{"compound": "cubic La2O3", "system": "interstitial F", "method": "hybrid DFT (HSE06)", "r_min(F–La), charge state q = -1 [angstrom]": 2.48}
{"compound": "TaN", "space_group": "#187", "system": "interstitial P, most stable site, P takes a site of N and pushes that atom out, P next to 1 N and 6 Ta, host N displaced off the lattice sites", "method": "DFT (r2SCAN)", "remark": "rough, from a coarse k-mesh", "V_rel [Å^3]": 20.7}
{"compound": "clean Au(111)", "system": "band of the rock of CH3 bonded to Si (mixed with the antisymmetric Si-C stretch of CH3 bonded to Si; the 2nd highest in wavenumber of 3 such; 2 modes per cell) at the reacting site after the step SiMe3(NMe2) → SiMe3* + NMe2*, 1.2 nm² cell", "method": "rev-vdW-DF2", "remark": "not checked against measurements; the real surface's full reconstruction is left out; the product may have lower forms", "IR intensity per cell with the field normal to the surface [km/mol]": 0.2}
{"compound": "elementary step SiH2I2* → SiHI2* + H* on CoSi(100) (Co/Si termination, CO precoverage 3.4 nm⁻²)", "system": "1.17 nm² cell", "method": "rev-vdW-DF2", "remark": "this method missed its lab check on clean surfaces' barriers; an adsorbed state may be short-lived", "Ea from the adsorbed reactant [eV]": 0.25}
{"compound": "α-Al2O3", "space_group": "R-3c", "system": "La on Al's site next to Y on Al's site, charge -1, spin 1/2, about C1 symmetry, nucleus: Y with 7 O at 2.08 to 3.04 Å, part of the defect and with the most spin", "method": "hybrid DFT (HSE06)", "remark": "hardly checked against measurements for such a metal; the orbital term is left out, and may be large; the isotropic part lacks core polarization", "⁸⁹Y principal hyperfine coupling constant (smallest in magnitude) [MHz]": -76.5, "yttrium-89 principal hyperfine coupling of intermediate magnitude [MHz]": -83.8, "yttrium-89 principal hyperfine coupling of greatest magnitude [MHz]": -103}
{"compound": "cubic SrTiO3 (Pm-3m) with Y on 6.25% of the Sr sites (1.0×10²¹ cm⁻³)", "system": "periodic array of neutral dopants, at the undoped r2SCAN lattice, no spin-orbit coupling", "method": "HSE06 on r²SCAN geometries", "remark": "this method missed its lab check; forms that distort the whole host were lower", "calculated band gap change of the undoped host at the same electron concentration in a jellium background [eV]": 0.056, "electron optical mass in the jellium-doped pure host at equal carrier density [m_0]": 0.682, "unscreened free-carrier plasma energy of the undoped crystal with as many electrons and a uniform neutralising background [eV]": 1.46}
{"compound": "amorphous Ga-Zn-O with Ga:Zn = 1:2", "system": "Zn atom (bonded to 4 O; 3.03 Å from the defect) at interstitial H (charge -1; as a hydroxyl; nearest metals Ga at 2.3 Å, Zn at 2.4 Å, Zn at 2.6 Å, Zn at 2.7 Å and Zn at 3.0 Å)", "method": "DFT (r2SCAN)", "remark": "not checked against measurements; a learned potential made the glass; metals trap two of the electrons, and in HSE06 such forms are almost never as stable as charge +1; includes a lasting rearrangement of the glass; without the cell's charged background, about 0.2 eV higher per unit of positive charge; with the core hole its sign may differ", "Zn 1s binding energy shift in the initial-state approximation, relative to the Zn mean in the pristine film [eV]": -0.03, "initial-state ΔBE(Zn 1s) vs. the same atom without the defect [eV]": 0.30}
{"compound": "reaction Al(CH3CH(CH2)CH3)I2* → AlI2* + CH3CH(CH2)CH3* on Al/Cu-terminated η2-CuAl(001) (axes b < c < a)", "method": "optB88-vdW//rev-vdW-DF2", "remark": "this method puts whole depositions too far uphill", "reaction energy with each species adsorbed separately [eV]": 0.19}
{"compound": "Ir_Si in tetragonal MoSi2(110) (Mo/Si termination, site depth 2.3 Å)", "method": "r²SCAN+rVV10 on rescaled rev-vdW-DF2 geometries", "remark": "the same calculation in rev-vdW-DF2 missed its lab check on pure metals", "formation energy of substitutional Ir on the Si site (referenced to the elemental solids) [eV]": 2.50, "E_segr from a like site at 4.5 Å depth to this site (negative if exothermic) [eV]": -0.61}
{"compound": "clean GaN(10-10)", "system": "Cl atom (bonded to Si, and to Ga of the surface; Cl-Si 2.13 Å, Cl-surface Ga 2.53 Å; one of 2 alike) of intact adsorbed Si2Cl6, coverage 1.01 per nm²", "method": "PBEsol ΔSCF on r²SCAN+rVV10 geometries", "remark": "not checked against measurements; partly dissociated, with a bond stretched by over 18%; at best metastable, as a reacted form is lower", "Cl 2p3/2 XPS chemical shift referenced to the Cl atom bonded to Si in the free Si2Cl6 molecule [eV]": -1.12}
{"compound": "otherwise H-terminated Si0.75Ge0.25(001)-(2×1)", "system": "reaction Ge2H6(g) → GeH3* + GeH3* (dissociative adsorption) at the two atoms of one dimer (bare Si and bare Si), 2.41 nm² cell", "method": "rev-vdW-DF2//r²SCAN+rVV10", "remark": "r2SCAN+rVV10 missed its lab check on barriers; a lower path may exist; a structure isn't fully relaxed; one random arrangement of the alloy", "transition-state energy relative to the adsorbed state [eV]": 0.83, "relative energy of the transition state (zero = separated reactants) [eV]": 0.32, "effective energy barrier (largest climb from any state to any later state on the path) [eV]": 0.83}
{"compound": "the reaction CH3CH(CH3)OH* → CH3CH(CH3)O* + H* on Ru(0001) precovered with 1.3 PhEt per nm²", "system": "1.59 nm² cell, PhEt: ethylbenzene", "method": "harmonic transition-state theory on rev-vdW-DF2", "remark": "this method missed its lab check on clean surfaces' barriers; any barrier to entering the layer is left out; may be too fast, as any rise to the separated fragments isn't counted", "log₁₀ of the reaction probability per gas-surface collision at 300 °C, without blocking by the layer": -0.5}
{"compound": "reaction Rh(acac)3(g) + 69/2 O3(g) → Rh(s) + 15 CO2(g) + 69/2 O2(g) + 21/2 H2O(g)", "system": "acac: acetylacetonate", "method": "r²SCAN+rVV10//rev-vdW-DF2", "remark": "this method missed its lab check, putting depositions too far uphill", "reaction energy without zero-point or thermal corrections [eV]": -131.74, "Gibbs free energy of reaction at 200 °C and 1 bar partial pressure of each gas [eV]": -148.32, "Gibbs free energy of reaction at 300 °C and 1 bar partial pressure of each gas [eV]": -151.86, "Gibbs free energy of reaction at 400 °C and 1 bar partial pressure of each gas [eV]": -155.31}
{"compound": "anatase TiO2(001) hydroxylated to 4.7 terminal OH groups/nm²", "system": "surface Ti atom (bonded to 5 O, and to F of the adsorbate; 1.7 Å below the adsorbate-free surface's top heavy atom; one of 2 alike) beside intact adsorbed SiF4, coverage 0.78 per nm²", "method": "r²SCAN ΔSCF on r²SCAN+rVV10 geometries", "remark": "its lab check passed, but had no case like this; the real surface's full reconstruction is left out; its calibration, in a metal, may not carry over; less sure for a transition metal in a compound", "Ti 2p3/2 core ionization energy (relative to the vacuum level of the surface with no adsorbate, calibrated using one experimental peak) [eV]": 463.61}
{"compound": "In-Ga-Zn oxide (amorphous, 2:1:3 metal atomic ratio)", "system": "O atom (bonded to 2 In and 1 Zn at 1.94 to 2.15 Å), defect-free, quenched sample 3", "method": "r²SCAN with semicore states", "remark": "such values missed their lab check; a learned potential made the glass; the sign means little, as η is near 1", "¹⁷O C_Q [MHz]": 2.51}
{"compound": "CF3C(O)CC(CF3)O(a) → CC(CF3)O(a) + CF3CO(a) on the iridium (100) surface", "method": "optB88-vdW//rev-vdW-DF2", "remark": "the same calculation in rev-vdW-DF2 missed its lab check", "Ea from the adsorbed reactant [eV]": 0.95}
{"compound": "gaseous In2(dmae)2(Me)4", "system": "from the crystal with space group Pna21", "method": "rev-vdW-DF2", "dipole moment μ [D]": 0.84, "lowest harmonic wavenumber [1/cm]": 18, "mean r(In–O) [angstrom]": 2.228, "mean r(In–C) [angstrom]": 2.176, "mean r(In–N) [angstrom]": 2.609}
{"compound": "MoC", "space_group": "#187", "system": "interstitial F, under 1 bar each of HF and H2, if no compound forms", "method": "PBEsol on rescaled r²SCAN geometries", "remark": "not checked against measurements", "base-10 logarithm of the solid solubility of fluorine at 100 °C in atoms per matrix atom": -72.7, "base-10 logarithm of the solid solubility of fluorine at 400 °C in atoms per matrix atom": -42.3, "base-10 logarithm of the solid solubility of fluorine at 800 °C in atoms per matrix atom": -28.1}
{"compound": "fluorinated bixbyite In2O3(111) with 3.4 F/nm²", "system": "reaction In* + 3 F* + 2 iPrOH(g) → In vacancy + InF(OiPr)2(g) + 2 HF(g) at a top In atom (originally bonded to 3 O and 3 F), 1.78 nm² cell", "method": "rev-vdW-DF2//r²SCAN+rVV10", "remark": "r2SCAN+rVV10 missed its lab check on which materials etch", "overall energy of reaction per atom etched [eV]": 5.91}
{"compound": "ordered Hf0.5Zr0.5O2", "space_group": "#7", "system": "interstitial O, net spin 1 μB at charge -1 and 0 μB at charge -2", "method": "DD-r²SCAN", "remark": "one charge is never the lowest (negative U); such values missed their lab check", "PL band width W(0 K) for electron capture by the -1 state [eV]": 0.67}
{"compound": "reaction Ni(tmeda)Cl* + Al(CH3)3Cl* → Ni(tmeda)(CH3)Cl* + Al(CH3)2Cl* on Al-terminated NiAl(100)", "system": "tmeda: tetramethylethylenediamine", "method": "optB88-vdW//rev-vdW-DF2", "remark": "this method puts whole depositions too far uphill; a bond is so stretched that an adsorbate may be little more than its pieces", "reaction energy with each species adsorbed separately [eV]": 0.51}
{"compound": "polar orthorhombic (Pca21) ZrO2 with N on 3.12% of the anion sites and compensating vacancies on 1.56% of the O sites", "system": "(001) film at 0% biaxial strain, Zr32O61N2 cell, uniform polarization reversal with the polar and spacer layers swapping roles", "method": "HSE06 on r²SCAN+rVV10 geometries", "remark": "not checked against measurements", "ferroelectric switching barrier [meV per formula unit]": 48.1}
{"compound": "Al3Ru2", "space_group": "#139", "system": "La diffusion via vacancies, on Ru's site, paired with a vacancy of Ru", "method": "RPBE on r²SCAN geometries", "remark": "the same calculation in r2SCAN missed its lab check", "activation energy for diffusion with a frozen-in vacancy concentration [eV]": 2.14}
{"compound": "a Si dangling bond (backed by two Si and one O) near the interface of HfO2 on Si(001)", "system": "0.4 Å into the Si from interface 1, the upper (001) face of Si against HfO2, total charge -1, reaction: Si-H → H in one of that atom's back bonds", "method": "DFT (r2SCAN)", "remark": "one path at one site in one model; a carrier stays in the bands, so the reacting atoms have another charge; only H's modes are counted; the same calculation in HSE06 missed its lab check", "forward-barrier shift from zero-point motion with hydrogen [eV]": -0.064, "zero-point energy contribution to the forward reaction barrier for deuterium [eV]": -0.045, "zero-point vibrational energy correction to the reverse activation barrier, ordinary hydrogen (¹H) [eV]": -0.028, "zero-point vibrational energy correction to the reverse activation barrier, deuterium isotope [eV]": -0.020, "ΔE_ZPE (reaction, H) [eV]": -0.036, "zero-point energy correction to the reaction energy, with deuterium [eV]": -0.026}